DFT results

Compound; Symmetry; Case; Method; Remark; Engineering strain corresponding to the ideal tensile strength [%]
CdSe; F4̄3m, no. 216; under uniaxial tension along [100], all other stress components relaxed; PBEsol; "not checked against measurements; in r2SCAN an instability sets in before the peak"; 42.5
WS₂; P6₃/mmc, no. 194; 2H structure, tensile strain applied along [0001], other strain components free to relax; rev-vdW-DF2; not checked against measurements; 9.4
PdSi; Pnma, no. 62; MnP-type, b < a < c, uniaxial tension along [010], all other stress components relaxed; RPBE; "not checked against measurements; in r2SCAN an instability sets in before the peak"; 20
Ru₂Al₃; I4/mmm, no. 139; Os₂Al₃ prototype, [110] tensile loading, all other stresses zero; r2SCAN; "not checked against measurements; in r2SCAN an instability sets in before the peak"; 25